Q: What does DFT-HSE06 give for the ($\mathrm{C_{O}}$–$\mathrm{N_{O}}$) defect complex in baddeleyite (ZrO$_{2}$) (charge +2, spin 1/2, on the O site with 3 Zr at a mean 2.09 Å and the O site with 3 Zr at a mean 2.09 Å, about C1 symmetry, nucleus: O with 4 Zr at 2.09 to 2.32 Å, 4.09 Å from the atom with the most spin)?
A: The ¹⁷O principal hyperfine coupling constant (smallest in magnitude) is -5.26 MHz, the oxygen-17 hyperfine interaction tensor eigenvalue with the middle absolute value is -5.36 MHz, the oxygen-17 hyperfine interaction tensor eigenvalue farthest from zero is -13.3 MHz and the A$_{iso}$^core(¹⁷O) is 1.84 MHz.

Q: What does DFT-HSE06 give for the ($\mathrm{Zr_{Al}}$–$\mathrm{H_{i}}$) defect complex in alpha-Al$_{2}$O$_{3}$ (charge -1, spin 1/2, about C1 symmetry, nucleus: O with 3 Al at 1.82 to 1.92 Å and 1 Zr at 2.07 Å, 2.07 Å from the atom with the most spin)?
A: The ¹⁷O principal hyperfine coupling constant (smallest in magnitude) is 4.98 MHz, the oxygen-17 hyperfine interaction tensor eigenvalue with the middle absolute value is 5.88 MHz, the oxygen-17 hyperfine interaction tensor eigenvalue farthest from zero is -8.66 MHz and the A$_{iso}$^core(¹⁷O) is 2.29 MHz.

Task: estimate the DFT-HSE06 result for the ($\mathrm{N_{O}}$–$\mathrm{Ti_{Mg}}$) defect complex in B1 MgO (charge +2, spin 1/2, about C2v symmetry, nucleus: O with 1 Ti at 1.98 Å and 5 Mg at 2.14 to 2.28 Å, 2.81 Å from the atom with the most spin, mean of 4 alike).
Answer: ¹⁷O principal hyperfine coupling constant (smallest in magnitude) 0.84 MHz, oxygen-17 hyperfine interaction tensor eigenvalue with the middle absolute value 1.01 MHz, oxygen-17 hyperfine interaction tensor eigenvalue farthest from zero -10.1 MHz and A$_{iso}$^core(¹⁷O) 2.80 MHz

Q: What does DFT-HSE06 give for $\mathrm{Rh_{Ti}}$ in tetragonal SrTiO$_{3}$ (charge +1, spin 1, about C1 symmetry, nucleus: O with 1 Rh at 1.95 Å, 1 Ti at 2.02 Å and 3 Sr at 2.69 to 2.77 Å, 1.95 Å from the atom with the most spin, mean of 2 alike) (remark: some of the distortion may be the host's own)?
A: The ¹⁷O principal hyperfine coupling constant (smallest in magnitude) is 2.45 MHz, the oxygen-17 hyperfine interaction tensor eigenvalue with the middle absolute value is 4.44 MHz, the oxygen-17 hyperfine interaction tensor eigenvalue farthest from zero is -12.4 MHz and the A$_{iso}$^core(¹⁷O) is 2.95 MHz.

Q: What does DFT-HSE06 give for the ($\mathrm{Y_{Hf}}$–$\mathrm{Cu_{i}}$) defect complex in baddeleyite-type HfO$_{2}$ (charge +1, spin 1/2, about C1 symmetry, nucleus: O with 1 Cu at 1.90 Å, 2 Hf at 2.13 to 2.14 Å and 1 Y at 2.30 Å, 1.9 Å from the atom with the most spin)?
A: The ¹⁷O principal hyperfine coupling constant (smallest in magnitude) is -14.4 MHz, the oxygen-17 hyperfine interaction tensor eigenvalue with the middle absolute value is -14.4 MHz, the oxygen-17 hyperfine interaction tensor eigenvalue farthest from zero is -63.8 MHz and the A$_{iso}$^core(¹⁷O) is 13.1 MHz.

Task: estimate the DFT-HSE06 result for N on O's site next to Y on Zr's site in HfZrO4 (Pc) (polar orthorhombic phase, Hf and Zr in alternate (001) planes, charge +3, spin 1/2, on the O site with 1 Hf and 2 Zr at a mean 2.11 Å, about C1 symmetry, nucleus: O with 2 Hf at 2.06 to 2.36 Å and 2 Zr at 2.16 to 2.22 Å, 3.5 Å from the atom with the most spin).
Answer: ¹⁷O principal hyperfine coupling constant (smallest in magnitude) -1.41 MHz, oxygen-17 hyperfine interaction tensor eigenvalue with the middle absolute value -1.45 MHz, oxygen-17 hyperfine interaction tensor eigenvalue farthest from zero -5.99 MHz and A$_{iso}$^core(¹⁷O) 1.05 MHz

Q: What does DFT-HSE06 give for Cu on Y's site in cubic Y2O3 (Ia-3) (charge +2, spin 1, on the Y site with 6 O at a mean 2.28 Å, about C1 symmetry, nucleus: O with 1 Cu at 1.88 Å and 3 Y at 2.29 to 2.40 Å, 3.05 Å from the atom with the most spin) (remark: a lower, rearranged state exists)?
A: The ¹⁷O principal hyperfine coupling constant (smallest in magnitude) is 0.90 MHz, the oxygen-17 hyperfine interaction tensor eigenvalue with the middle absolute value is 1.07 MHz, the oxygen-17 hyperfine interaction tensor eigenvalue farthest from zero is -5.37 MHz and the A$_{iso}$^core(¹⁷O) is 1.63 MHz.